Computed values

formula	symmetry	functional	result
orthorhombic MnSc2NpO8	Cmmm, No. 65	HSE06	computed minimum direct energy gap 2.84 eV
tetragonal Hf3Cu4Sn4	I-42m, No. 121	r2SCAN	n(Sn 5p) per atom summed over filled states 3.1; Sn 5p-band center vs. E_F (occupied states) -2.73 eV
tetragonal RhPt3Zn4	P4/mmm, No. 123	r2SCAN	formation enthalpy -0.59 eV per atom
monoclinic Sc4CP	C2/c, No. 15	r2SCAN	magnetization 0.073 T; spin polarization of the density of states at the Fermi level 26 %
BaAcNpN4	I4mm	r2SCAN shifted to the HSE06 gap	computed E_onset − E_g 0.07 eV; direct absorption edge (α = 10 μm⁻¹) 2.33 eV; linear absorption coefficient (direct transitions, 589 nm) 5.5 per μm; limiting efficiency of a 0.5-micrometre-thick solar cell based on the direct absorption spectrum 27.7 %
tetragonal ZnSb2	P4_32_12, No. 96	r2SCAN+rVV10	hydrostatic pressure coefficient of the energy gap -3.6 meV/GPa; computed V(dE_g/dV) 0.17 eV; computed dE_g^dir/d ln V -2.52 eV; incompressibility K 47.0 GPa
orthorhombic ZrMnGa	Imma, No. 74	r2SCAN	reflectance at 450 nm 45 %; reflectance at 550 nm 49 %; reflectance at 633 nm 52 %; reflectance at 650 nm 52 %
monoclinic K2VI4Br2	C2/m, No. 12	r2SCAN+U+rVV10	formation enthalpy -1.08 eV per atom
cubic NbCoRhZn	F-43m, No. 216	r2SCAN	shear modulus μ 72.1 GPa; Young's modulus 193 GPa; Poisson's ratio ν 0.34; crystallographic density D_x 9.53 g/cc; incompressibility K 200 GPa; elastic anisotropy index Aᵁ 1.3
ScPdAu4	C2/m	r2SCAN	plasma frequency 4.40 eV; rms band velocity at the Fermi level 5.53 ×10⁵ m/s; resistivity–mean free path product (ρλ) 15.4 ×10⁻¹⁶ Ω m²; min. plasma freq. 4.17 eV; ω_p,max 4.59 eV; figure of merit ρλ along the optimal transport axis 14.1 ×10⁻¹⁶ Ω m²
C12H2Cl2N8O14	P21/c	r2SCAN+rVV10	n(C 2p) per atom summed over filled states 2.3; occupied C 2p band center relative to the valence band maximum -5.58 eV; n(H 1s) per atom summed over filled states 0.4; occupied H 1s band center relative to the valence band maximum -8.12 eV; n(O 2p) per atom summed over filled states 4.3; occupied O 2p band center relative to the valence band maximum -3.79 eV
GdFe4Al8	I4/mmm	r2SCAN	reflectance at 450 nm 48 %; reflectance at 550 nm 47 %; reflectance at 633 nm 52 %; reflectance at 650 nm 52 %